Within SevenNet-l3i5 (machine-learned potential), CaPbCl4 (space group #166) (m/n superlattice, m = 1, n = 1) is found to have a bulk modulus B of 39 GPa.

Within PET-MAD-S 1.6 (machine-learned potential), Zr2Ti2NbWN6 (space group #156) (m/n superlattice, m = 1, n = 1) is found to have a bulk modulus B of 231 GPa.

Within MACE-MPA-0 (machine-learned potential), CoNi3Al4Si4 (space group Cm) (2 + 2 superlattice) is found to have a bulk modulus B of 138 GPa.

Within PET-OMAD-S (machine-learned potential), Al3Ga3P2As2Sb2 (space group #7) (m/n superlattice, m = 2, n = 2) is found to have a bulk modulus B of 62 GPa.

MgSiS3 (space group #9) was studied in DFT (PBEsol), where its bulk modulus B equals 27 GPa.

SnSiO4 (space group #216) was studied in SevenNet-l3i5 (machine-learned potential), where its bulk modulus B equals 98 GPa.

Within DFT (PBE), KNaAu2 (space group P4/mmm) is found to have a bulk modulus B of 20 GPa.

Within PET-OMat-S (machine-learned potential), Ni2Cu2AlIn (space group #156) (m/n superlattice, m = 1, n = 1) is found to have a bulk modulus B of 114 GPa.

Within EAM (force field), FePtPdNi (space group #47) is found to have a bulk modulus B of 194 GPa.

Li2InAs (space group #123) was studied in PET-OMAD-S (machine-learned potential), where its bulk modulus B equals 41 GPa.

Within PET-OMat-S (machine-learned potential), Ta2MoWN4 (space group #187) (m/n superlattice, m = 1, n = 1) is found to have a bulk modulus B of 349 GPa.

Sb3AlAs2P2 (space group #25) (m/n superlattice, m = 1, n = 1) was studied in MACE-MPA-0 (machine-learned potential), where its bulk modulus B equals 44 GPa.

Within PET-OMAD-S (machine-learned potential), Ti2NbVSi3Pd (space group #47) (m/n superlattice, m = 2, n = 2) is found to have a bulk modulus B of 165 GPa.

La2Pt4AlGeSi2 (space group #99) (m/n superlattice, m = 1, n = 1) was studied in MACE-MPA-0 (machine-learned potential), where its bulk modulus B equals 112 GPa.

LaTeF (space group #186) was studied in DFT (PBEsol), where its bulk modulus B equals 54 GPa.

Within PET-OMat-S (machine-learned potential), Ir2Cu3Ni3 (space group #13) (m/n superlattice, m = 2, n = 2) is found to have a bulk modulus B of 203 GPa.